First-principles data

At the DFT-r2SCAN level, RaPd2Ge (space group #166) shows a net moment of 0.0 μB per atom. According to DFT-r2SCAN, In4SiO4 (space group #88) has a hole mass in the heaviest direction of 1.52 mₑ, a holes' distance to the next band at their edge of 1.23 eV, an electrons' least distance to the next band, among the states near their edge of 0.47 eV, a holes' least distance to the next band, among the states near their edge of 0.87 eV, a distance from the electrons' edge to the other spin's of 0.00 eV and a distance from the holes' edge to the other spin's of 0.00 eV. At the DFT-r2SCAN level, Zr2TiAlH (space group #123) shows an energy of formation of -0.4 eV per atom. At the DFT-r2SCAN level, AgHg2In (space group #123) shows an energy of formation of 0.0 eV per atom. At the HSE06+D3 level, Cu3Ge4Te2I7 (space group #156) shows a volume of 29 Å³ per atom. As measured, Cu2MnAl (Fm-3m) has a saturation moment per atom of 1.02 μB (printed as average moment per Mn atom). At the DFT-r2SCAN level, Cu2MnAl Heusler alloy shows a net moment of 0.9 μB per atom. At the DFT-PBEsol level, Li2PdAg2 (space group #166) shows a resistivity at 300 K of 3 μΩ cm. At the DFT-PBEsol level, Sr3SnGeN2 (space group P21/m) shows a net moment of 0.0 μB per atom. At the DFT-PBEsol level, CsCl-type PdAl (wavelength: 633, thickness: 10) shows a least plasma energy over polarisations of 8.12 eV, a ratio of the second-greatest to the greatest of the three principal plasma energies of 1, a width of the clear window above the lowest plasmon of 0.00 eV, a reflectance at 633 nm of 80 %, a plasmonic quality −ε1/ε2 at 633 nm of 3.08 and a lightness L* of 65. According to a fit to the RPA's screening (on r2SCAN's bands), Cs2HfCl6 (space group Fm-3m) has an inverse range of the screening of 1.28 Å⁻¹. At the DFT-PBEsol level, Sr2MgMoN4 (space group #152) shows a calculated least direct gap of 2.68 eV. According to r2SCAN+rVV10, for the best-conducting or the mean polarisation, Lu2HfSe4 (space group #65) (remark: above a zero of ε1 at 1.79 eV that is too damped to count) has an energy of the lowest plasmon for the best-conducting or the mean polarisation of 19.47 eV. According to DFT-HSE06, RaPb2F6 (space group #139) has a calculated least direct gap of 5.94 eV. At the DFT-r2SCAN level, LuInGa2 (space group #123) shows an energy of formation of -0.4 eV per atom. At the r2SCAN with the coupling to phonons level, TiTcSb (space group #139) shows a Sommerfeld coefficient γ in r2SCAN of 5.88 mJ/(mol K²). According to HSE06 with spin-orbit coupling, GaGeSe (space group #164) has an excess of the least direct gap over the band gap by HSE06 with spin-orbit coupling of 0.00 eV and a narrowing of HSE06's band gap by spin-orbit coupling of 0.11 eV.